Calculated properties

| crystal | system | method | remark | result |
|---|---|---|---|---|
| amorphous SiO2 with 4.1 OH per nm² | reaction [C2H3O2]* + MoOCl4 → Cl* + [C2H3O2]MoOCl3 at a full inhibitor layer of acetic acid (bound by AcOH + OH* → C2H3O2* + H2O; 3.4 per nm²), less one molecule per cell,, 1.45 nm² cell, gas at 10 Pa | transition-state theory on optB88-vdW//r2SCAN+rVV10 | not checked against measurements; from a constrained structure, not a true saddle; one patch of a glass that a learned potential made; the slab has a lower form; with estimated vibrations | log10 of the net rate per site in s⁻¹ at 250 °C, for this reaction in the absence of competing ones -8.0; log10 of the net rate per site in s⁻¹ at 400 °C, for this reaction in the absence of competing ones -6.3; log10 of the net rate per site in s⁻¹ at 550 °C, for this reaction in the absence of competing ones -5.2 |
| amorphous Al2O3 with 7.2 OH per nm² | reaction O-H* + WCl5 → O-WCl4* + HCl at a full inhibitor layer of bis(dimethylamino)dimethylsilane (bound by SiMe2(NMe2)2 + H* → SiC4H12N* + C2H7N; 1.8 per nm²), 1.11 nm² cell, gas at 10 Pa | transition-state theory on HSE06-D3(BJ)//r2SCAN+rVV10 | not checked against measurements; from a constrained structure, not a true saddle; one patch of a glass that a learned potential made; the slab has a lower form; the top may be a constrained point on the way into the layer; with estimated vibrations | log10 of the net rate per site in s⁻¹ at 250 °C, for this reaction in the absence of competing ones 3.0; log10 of the net rate per site in s⁻¹ at 400 °C, for this reaction in the absence of competing ones 2.1; log10 of the net rate per site in s⁻¹ at 550 °C, for this reaction in the absence of competing ones 1.7 |
| amorphous HfO2 with 6.7 OH per nm² | reaction SiH3Me → SiH2Me* + H* (SiH3Me = methylsilane), 1.19 nm² cell, gas at 10 Pa | transition-state theory on rev-vdW-DF2//r2SCAN+rVV10 | this method missed its lab check on sticking probabilities; one patch of a glass that a learned potential made; the product can fall back, so it assumes a further step that takes 1 s; the product is barely a minimum; with estimated vibrations | log10 of the net rate per site in s⁻¹ at 150 °C, for this reaction in the absence of competing ones -18.7; log10 of the net rate per site in s⁻¹ at 250 °C, for this reaction in the absence of competing ones -17.7; log10 of the net rate per site in s⁻¹ at 350 °C, for this reaction in the absence of competing ones -17.1; log10 of the net rate per site in s⁻¹ at 450 °C, for this reaction in the absence of competing ones -16.6 |
| Ru(0001) (clean surface) | reaction Hf(OtBu)4 → Hf(OtBu)3* + OtBu* (Hf(OtBu)4 = tetrakis(tert-butoxo)hafnium) at a full inhibitor layer of butanal (bound by butanal → C4H7O* + ½ H2; 3.8 per nm²), less one molecule per cell,, supercell area 1.57 nm², p_gas = 10 Pa | transition-state theory on r2SCAN+rVV10 | not checked against measurements; an unconfirmed saddle; the inhibitors move aside, over an unknown barrier; the product can fall back, so it assumes a further step that takes 1 s; with estimated vibrations | log10 of the net rate per site in s⁻¹ at 150 °C, for this reaction in the absence of competing ones -15.3; log10 of the net rate per site in s⁻¹ at 250 °C, for this reaction in the absence of competing ones -13.5; log10 of the net rate per site in s⁻¹ at 350 °C, for this reaction in the absence of competing ones -13.7 |
| amorphous Si3N4 with 4.3×10¹⁴ cm⁻² NH2 and 4.3×10¹⁴ cm⁻² NH | reaction N-H* + HfCp(OMe)3 → N-Hf(C5H5)(OMe)2* + MeOH (HfCp(OMe)3 = (cyclopentadienyl)trimethoxohafnium) at a full inhibitor layer of acetylacetone (enol) (bound by Hacac + NH2* → C5H7O2* + NH3; 3.4 per nm²), less one molecule per cell,, supercell area 1.16 nm², p_gas = 10 Pa | transition-state theory on optB88-vdW//r2SCAN+rVV10 | not checked against measurements; its edge-sharing tetrahedra may be unusually reactive; one patch of a glass that a learned potential made; the slab has a lower form; with estimated vibrations | log10 of the net rate per site in s⁻¹ at 150 °C, for this reaction in the absence of competing ones -15.2; log10 of the net rate per site in s⁻¹ at 250 °C, for this reaction in the absence of competing ones -13.4; log10 of the net rate per site in s⁻¹ at 350 °C, for this reaction in the absence of competing ones -12.2 |
| Cu(111) (clean surface) | reaction Hf(NMe2)4 → C8H23HfN4* + H* (by C-H scission; Hf(NMe2)4 = tetrakis(dimethylamido)hafnium) at a full inhibitor layer of hexanethiol (bound by HexSH → C6H13S* + ½ H2; 6.1 per nm²), less one molecule per cell,, supercell area 1.48 nm², p_gas = 10 Pa | transition-state theory on rev-vdW-DF2//r2SCAN+rVV10 | not checked against measurements; a structure isn't fully relaxed; a surface atom is drawn up, over an unknown barrier; from a constrained structure, not a true saddle; includes a rearrangement of the surface; the final products' energy is unknown; the inhibitors move aside, over an unknown barrier; with estimated vibrations | log10 of the net rate per site in s⁻¹ at 150 °C, for this reaction in the absence of competing ones -37.5; log10 of the net rate per site in s⁻¹ at 250 °C, for this reaction in the absence of competing ones -31.4; log10 of the net rate per site in s⁻¹ at 350 °C, for this reaction in the absence of competing ones -27.2 |
| bare TiN(100) | reaction [C5H7O2]* + RuCp2 → C5H5* + [C5H7O2]Ru(C5H5)* (RuCp2 = bis(cyclopentadienyl)ruthenium) at a full inhibitor layer of acetylacetone (enol) (bound by Hacac → C5H7O2* + ½ H2; 3.4 per nm²), 1.78 nm² cell, gas at 10 Pa | transition-state theory on optB88-vdW//r2SCAN+rVV10 | not checked against measurements; from a constrained structure, not a true saddle; the final products' energy is unknown; with estimated vibrations | log10 of the net rate per site in s⁻¹ at 150 °C, for this reaction in the absence of competing ones -63.9; log10 of the net rate per site in s⁻¹ at 250 °C, for this reaction in the absence of competing ones -51.6; log10 of the net rate per site in s⁻¹ at 350 °C, for this reaction in the absence of competing ones -43.2 |
| W(110) (clean surface) | reaction SiH3(NSi2H6) → SiH2(NSi2H6)* + H* at a full inhibitor layer of (dimethylamino)trimethylsilane (bound by SiMe3(NMe2) → SiC5H14N* + ½ H2; 2.0 per nm²), less one molecule per cell,, supercell area 1.48 nm², p_gas = 10 Pa | transition-state theory on r2SCAN+rVV10 | not checked against measurements; assumes that the H is carried off; with estimated vibrations | log10 of the net rate per site in s⁻¹ at 150 °C, for this reaction in the absence of competing ones 4.4; log10 of the net rate per site in s⁻¹ at 250 °C, for this reaction in the absence of competing ones 4.3; log10 of the net rate per site in s⁻¹ at 350 °C, for this reaction in the absence of competing ones 4.3 |